## (110) alpha-PbO2-type zinc difluoride surface
r²SCAN results
ionization potential: 8.5 eV

## (011) Ga2SrSe2S2 surface (space group Cccm)
r2SCAN+rVV10 results
ionization potential: 6.4 eV